Calculated properties

DSH predicts that Co4P4SeS3 [R3] has a calculated electronic band gap of 2.20 eV. HSE06+SOC predicts that trigonal dicesium hexachloroplutonate [P-3m1] has a calculated electronic band gap of 2.96 eV.